Simulation summary

rhombohedral La₂AgC (space group R-3m); r2SCAN+SOC; volume per atom: 24.8 A^3/atom
trigonal TiReS₃Se (space group P3m1); optB88-vdW; ΔH_f: -0.85 eV/atom